First-principles data

Task: estimate the r2SCAN+rVV10 result for a Pbcn Hf0.5Zr0.5O2 (111) slab in vacuum (2 cation layers) (indexing cell: 4.9 × 5.7 × 5.2 Å, cation order: alternating Hf/Zr planes, adsorbates: none) (remark: not checked against measurements; the film left that phase as it relaxed, and what it became depends on the search; the k-mesh can miss a band edge).
Answer: ionization energy averaged over both surfaces 7.19 eV, EA (average of both surfaces) 2.62 eV and calculated energy band gap (counting any surface states) 4.6 eV

Task: estimate the r2SCAN on r2SCAN+rVV10 geometries result for a C atom (bonded to 3 H and C; one of 2 alike) of intact adsorbed acetylacetone (enol) on Ir(111) surface with a 1/4 ML (2×2) oxygen overlayer in fcc hollow sites (at a coverage of 0.98/nm²) (remark: a bond of the surface opens).
Answer: atoms-in-molecules (AIM) charge on C in the ground state 0.05 e, net Bader charge of the core-ionized carbon atom, core-hole charge included -1.10 e, adsorbate's uptake of Bader electrons in response to core ionisation (overstates the charge transfer) 0.52 and CLS_max − CLS_min for C 1s over like atoms (initial state) 0.15 eV